According to r2SCAN+rVV10, Zr5As2Te4 in R-3m has an exfoliation energy of 23.6 meV/Å², an E_exfol/atom of 28 meV/atom, a density of states D(EF) of the free-standing layer of 0.28 per eV per atom, a monolayer work function of 5.17 eV and a layer thickness between outermost atomic planes of 17.34 Å.